{"formula": "Pt2SSe3", "case": "point defect V_Pt⁰ (next to 2 S and 4 Se) in a sheet, supercell of 24 atoms", "xc": "HSE06", "ionization potential [eV]": 5.82}
{"formula": "cubic potassium antimony hexafluoride", "sg": "Fm-3m, No. 225", "case": "(001) surface, 4.5-Å-thick slab", "xc": "GGA-PBEsol", "ionization potential [eV]": 9.37}
{"formula": "WMoS3Se", "case": "sheet", "xc": "r²SCAN", "remark": "doubtful", "ionization potential [eV]": 6.05}
{"formula": "trigonal Ca2Au2AsSb", "sg": "P3m1, No. 156", "case": "(11-20) surface, 6.8-Å-thick slab", "xc": "r²SCAN", "ionization potential [eV]": 4.63}
{"formula": "monoclinic PdP2S6", "sg": "C2, No. 5", "case": "sheet, 1-layer slab", "xc": "v2-sregTM", "ionization potential [eV]": 6.29}
{"formula": "tetragonal Sr5Se4Te", "sg": "I4/m, No. 87", "case": "(100) surface, 5.0-Å-thick slab", "xc": "PBEsol+D3(BJ)", "ionization potential [eV]": 4.23}
{"formula": "cubic CsNa2Bi", "sg": "Fm-3m, No. 225", "case": "(110) surface, 8.6-Å-thick slab", "xc": "HSE06", "ionization potential [eV]": 2.92}
{"formula": "monoclinic AgBS2", "sg": "C2/c, No. 15", "case": "(001) surface, 9.2-Å-thick slab", "xc": "r²SCAN", "ionization potential [eV]": 6.15}
{"formula": "tetragonal terbium oxide telluride", "sg": "I4/mmm, No. 139", "case": "(101) surface, 3.7-Å-thick slab", "xc": "GGA-PBEsol", "ionization potential [eV]": 3.14}
{"formula": "FrVTe2", "sg": "C2/c", "case": "(001) surface, 5.6 Å film", "xc": "PBEsol+SOC", "ionization potential [eV]": 4.36}
{"formula": "tetragonal Hg5Se2Te3", "sg": "I-4m2, No. 119", "case": "(100) surface, 6.8-Å-thick slab", "xc": "GGA-PBEsol", "ionization potential [eV]": 4.94}
{"formula": "monoclinic HfZrPtSe6", "sg": "Cm, No. 8", "case": "sheet, 1-layer slab", "xc": "HSE12+SOC", "ionization potential [eV]": 5.85}
{"formula": "ZrBrCl", "sg": "R3m", "case": "sheet, 4 layers", "xc": "N12-SX", "remark": "doubtful", "ionization potential [eV]": 4.19}
{"formula": "hexagonal CsMo3S3", "sg": "P63/m, No. 176", "case": "(0001) surface, 4.4-Å-thick slab", "xc": "HISS+SOC", "ionization potential [eV]": 4.36}
{"formula": "orthorhombic TiVO4", "sg": "Pmc21, No. 26", "case": "(010) surface, 8.7-Å-thick slab", "xc": "HSE06", "ionization potential [eV]": 7.09}
{"formula": "monoclinic CsTiTe2", "sg": "C2/c, No. 15", "case": "(001) surface, 8.8-Å-thick slab", "xc": "r²SCAN", "ionization potential [eV]": 4.52}
{"formula": "orthorhombic CsPdCl3", "sg": "Ibam, No. 72", "case": "(010) surface, 13.6-Å-thick slab", "xc": "TASK", "ionization potential [eV]": 5.73}
{"formula": "rhombohedral Ga4AlN2As3", "sg": "R3m, No. 160", "case": "(11-20) surface, 3.7-Å-thick slab", "xc": "GGA-PBEsol", "ionization potential [eV]": 5.53}
{"formula": "rhombohedral Mg4SeTe3", "sg": "R3m, No. 160", "case": "(11-20) surface, 6.7-Å-thick slab", "xc": "r²SCAN", "ionization potential [eV]": 5.91}
{"formula": "rhombohedral ScGaN2", "sg": "R-3m, No. 166", "case": "(10-10) surface, 4.5-Å-thick slab", "xc": "r²SCAN", "ionization potential [eV]": 3.04}
{"formula": "tetragonal K2MnI5", "sg": "I4mm, No. 107", "case": "(100) surface, 8.3-Å-thick slab", "xc": "HSE06", "ionization potential [eV]": 6.57}
{"formula": "orthorhombic Mg2ZnO3", "sg": "Cmc21, No. 36", "case": "(100) surface, 9.8-Å-thick slab", "xc": "HSE06", "ionization potential [eV]": 6.48}
{"formula": "monoclinic FrAlPo2", "sg": "C2/c, No. 15", "case": "(100) surface, 11.2-Å-thick slab", "xc": "HLE16", "ionization potential [eV]": 5.03}
{"formula": "monoclinic WMo2S6", "sg": "Cm, No. 8", "case": "sheet, 1-layer slab", "xc": "rev-vdW-DF2", "ionization potential [eV]": 6.09}
{"formula": "trigonal Y2ScN3", "sg": "P-3m1, No. 164", "case": "(11-20) surface, 10.0-Å-thick slab", "xc": "r²SCAN", "ionization potential [eV]": 3.07}
{"formula": "tetragonal RbLiSe", "sg": "P4/nmm, No. 129", "case": "(100) surface, 6.8-Å-thick slab", "xc": "vdW-DF-C09", "ionization potential [eV]": 3.79}
{"formula": "double perovskite calcium magnesium tungstate", "case": "(010) surface, 11.1-Å-thick slab", "xc": "r²SCAN+D3(BJ)-ATM", "ionization potential [eV]": 5.84}
{"formula": "tetragonal BaPb2F5I", "sg": "P4/nmm, No. 129", "case": "(100) surface, 9.0-Å-thick slab", "xc": "HISS", "ionization potential [eV]": 7.23}
{"formula": "trigonal La2GeI2", "sg": "P-3m1, No. 164", "case": "sheet, 1-layer slab", "xc": "HISS", "ionization potential [eV]": 5.34}
{"formula": "LiVSi2O6", "sg": "C2/c", "case": "(110) surface, 12.5 Å film", "xc": "HSE06", "ionization potential [eV]": 6.22}
{"formula": "zinc tungsten oxide", "case": "(001) film, thickness ≈ 8 Å, indexed as {101} in the underlying tetragonal cell, Se substituted for the outermost O", "xc": "GAM", "ionization potential [eV]": 5.56}
{"formula": "tetragonal Rb2PoCl6", "sg": "I4/m, No. 87", "case": "(101) surface, 11.9-Å-thick slab", "xc": "LDA", "ionization potential [eV]": 7.02}